Calculated properties

Q: What does r2SCAN meta-GGA give for Fe on Ga's site with added H near the interface of Si3N4 on the polar faces of GaN (3.2 Å into the GaN from interface 1, the Ga face, (0001), of GaN against Si3N4) (remark: one site in one model; its depth differs with its charge; not checked against measurements)?
A: The binding energy (positive if bound) relative to interstitial H 4.9 Å into the GaN, Fermi level at mid-gap of GaN is 0.26 eV and the hydrogen binding energy (> 0 if bound) relative to the interstitial 4.9 Å within GaN, EF at the CBM of GaN is 1.30 eV.